Computed values

| crystal | case | functional | remark | adsorbate binding energy E$_b$ (more negative = stronger binding) [eV] |
|---|---|---|---|---|
| O3 adsorbed on α-cristobalite SiO2(101) with 4.9 single silanols per nm² | coverage 0.61 per nm², intact | rev-vdW-DF2//r2SCAN+rVV10 | the same calculation in r2SCAN+rVV10 missed its lab check | -0.25 |